DFT results

Formula; Symmetry; Theory; Remark; Mixing enthalpy with respect to C2/m NbOBr2I and C2/m TaOBr2I [meV/atom]
TaNbO2Br4I2; Cm; DFT-LDA; doubtful: it includes the strain energy of another functional's geometry; -0.061